Computed values

alpha-cristobalite SiO2 (space group P41212), (112) surface | r2SCAN (remark: may be polar) | surface formation energy 3.12 J/m2 [experiment: SiO2 (amorphous): mean surface energy 0.27 J/m² (surface enthalpy)]
cubic Laves phase TaCr2 (211), spin-unpolarized | r2SCAN | surface formation energy 3.64 J/m2